We ran r2SCAN+rVV10 on monoclinic BiTeSe<sub>3</sub> (P2<sub>1</sub>/m) and found that its heat of formation is -0.10 eV/atom.